When Cu2Co2PtNi (P4/mmm) is calculated with r2SCAN+rVV10, the net spin moment is 0.74 μ_B/atom.
When Ti₅Ta (P6̄2m) is calculated with DFT-PBEsol, the lowest optical-branch frequency at the BZ center (negative for an imaginary mode) is 59.48 1/cm.
We ran DFT-r2SCAN on Mg₂Y₃Li (P4/mmm) and found that its lowest optical-branch frequency at the BZ center (negative for an imaginary mode) is 76.29 1/cm.
We ran PBE0 on RbMgN3O6 (R3) and found that its calculated Eg^dir is 5.441 eV.
We ran DFT-HSE06 on SrAl₂S₄ (I422) and found that its cell volume per atom is 23.7 Å3/atom.
We ran PET-MAD-S 1.6+D3(BJ) (machine-learned potential) on InGa₂Al₃Sb₆ (P3m1) (+2% (112̄0) biaxial strain) and found that its lowest optical-branch frequency at the BZ center (negative for an imaginary mode) is 27.52 1/cm.
We ran DFT-PBEsol on AlB2-type LuB₂ (remark: doubtful) and found that its highest Γ-point phonon frequency of the simulation cell is 711.7 1/cm.
We ran DFT-r2SCAN on Hf₂VCN₂ (Cm) and found that its ΔEf is -1.02 eV atom⁻¹.